Computed values

Q: What does hybrid DFT (HSE06) give for the complex formed by fluorine replacing oxygen and an oxygen vacancy in rutile germanium dioxide in P4_2/mnm (charge 0, spin 1/2, about C2v symmetry, nucleus: F with 1 Ge at 1.82 Å, part of the defect, 2.18 Å from the atom with the most spin) (remark: in a test radical the isotropic part was over 25% off the all-electron value)?
A: The isotropic ¹⁹F hyperfine coupling constant is -23.3 MHz and the anisotropic hf coupling A_aniso of ¹⁹F (A∥ = A_iso + 2A_aniso) is 57.6 MHz.

Task: estimate the r2SCAN on HSE06 geometries result for the complex formed by fluorine replacing oxygen and fluorine replacing oxygen in cubic yttrium oxide in Ia-3 (charge +1, spin 1/2, about C1 symmetry, nucleus: F with 4 Y at 2.28 to 2.49 Å, part of the defect, 2.32 Å from the atom with the most spin) (remark: this charge is never the stable one; in a test radical the isotropic part was over 25% off the all-electron value).
Answer: isotropic ¹⁹F hyperfine coupling constant 226 MHz and anisotropic hf coupling A_aniso of ¹⁹F (A∥ = A_iso + 2A_aniso) 30.2 MHz

Q: What does hybrid DFT (HSE06) give for the complex formed by fluorine replacing oxygen and silicon replacing hafnium in baddeleyite-type hafnium oxide (charge 0, spin 1/2, on the O site with 3 Hf at a mean 2.08 Å, about C1 symmetry, nucleus: F with 2 Hf at 2.07 to 2.19 Å, part of the defect, 2.54 Å from the atom with the most spin) (remark: in a test radical the isotropic part was over 25% off the all-electron value)?
A: The isotropic ¹⁹F hyperfine coupling constant is 340 MHz and the anisotropic hf coupling A_aniso of ¹⁹F (A∥ = A_iso + 2A_aniso) is 35.5 MHz.

Task: estimate the DD-PBE0 on HSE06 geometries result for the complex formed by fluorine replacing oxygen and nitrogen replacing oxygen in theta-alumina (charge +1, spin 1/2, on the O site with 3 Al at a mean 1.83 Å and the O site with 3 Al at a mean 1.79 Å, about C1 symmetry, nucleus: F with 2 Al at 1.80 to 2.09 Å, part of the defect, 2.79 Å from the atom with the most spin).
Answer: isotropic ¹⁹F hyperfine coupling constant 6.97 MHz, anisotropic hf coupling A_aniso of ¹⁹F (A∥ = A_iso + 2A_aniso) 7.57 MHz and spin density integrated over the atom's Voronoi cell 0.003 electrons